Simulation summary

## BN (space group F-43m), O on N's site next to S on N's site, charge +1, spin 1/2, about Cs symmetry, nucleus: B with 4 N at 1.55 to 1.58 Å, 2.3 Å from the atom with the most spin, mean of 2 alike
r2SCAN on HSE06 geometries results
remark: this charge is never the stable one; in a test radical the isotropic part was over 25% off the all-electron value
isotropic ¹¹B hyperfine coupling constant: 14.2 MHz
A_dip(¹¹B) (A∥ = A_iso + 2A_dip): -0.90 MHz